Simulation summary

Calculations on CdPdY$_{2}$ (space group #123) with PBEsol (remark: without LO-TO splitting) yield a highest zone-center phonon of 166 cm-1.
With r2SCAN, we obtain for ZnPd$_{4}$La (space group #65) (ε$_{biax}$ = -4.5% in the (100) plane) (remark: without LO-TO splitting) a highest zone-center phonon of 271 cm-1.
Calculations on HgAt (space group #216) with PBEsol yield a density of states within about 0.2 eV of the Fermi level of 0.667 states/eV per atom and a mean Fermi velocity of 4.541 10⁵ m/s.
With LDA, we obtain for P2Te5 (space group C2/m) a density of states within about 0.2 eV of the Fermi level of 0.210 states/eV per atom.
Calculations on Cd$_{4}$S$_{3}$Se (space group #139) (ε_[100] = -1%, uniaxial) with MACE-MPA-0 (machine-learned potential) yield a lowest optical phonon at the zone centre (negative if imaginary) of 43.03 cm⁻¹.
With r2SCAN, we obtain for Ni$_{4}$SrBa (space group #71) a formation energy of 0.11 eV/atom.
With PBEsol, we obtain for FeInB$_{2}$O$_{6}$ (space group #148) (remark: not the ground state) an elastic constant C33 of 201.9 GPa, an elastic constant C44 of 72.09 GPa, a largest spin moment on one atom of 3.975 μB, a Poisson's ratio (Hill average) of 0.301, a longitudinal speed of sound in a polycrystal of 7.546 km/s and a transverse speed of sound in a polycrystal of 4.026 km/s.
With PBEsol, we obtain for Ta$_{4}$GeSn$_{3}$ (space group #8) (remark: without LO-TO splitting) a highest zone-center phonon of 207 cm-1.
With PET-OMat-S (machine-learned potential), we obtain for AlCo$_{2}$Si$_{2}$ (space group #164) (remark: without LO-TO splitting) a highest zone-center phonon of 421 cm-1.
With PBEsol, we obtain for CdLiRbO$_{2}$ (space group #12) (ε$_{biax}$ = +3% in the (001) plane) (remark: doubtful) a static dielectric constant of 10.3.
With HSE06+D3, we obtain for ICl$_{3}$ (space group #2) (at 4 GPa) a calculated band gap of 2.58 eV.
Calculations on SbInF$_{6}$ (space group #148) with r2SCAN yield a mean distance to the nearest neighbour of 2.098 Å and a mean distance from the In site to its 6 nearest neighbours of 2.084 Å.
With SOGGA, we obtain for Ru2Pt (space group I4/mmm) a volume of 13.7 Å³/atom.
Calculations on Ca5SeS3Te (space group Cm) with WC (remark: doubtful: it includes the strain energy of another functional's geometry) yield a formation energy of -2.03 eV/atom.
Calculations on AlGa$_{2}$NP$_{2}$ (space group #44) (ε$_{biax}$ = -3% in the (001) plane) with r2SCAN yield a lattice constant a of 3.505 Å, a lattice constant b of 3.561 Å, a lattice constant c of 15.55 Å, a density of 4.148 g/cm³, a mean distance to the nearest neighbour of 2.140 Å and a shortest distance from N to its first shell of neighbours of 1.970 Å.
With HSE06, we obtain for In4PN2Sb (space group P-4m2) (remark: without LO-TO splitting) a highest zone-center phonon of 465 cm-1.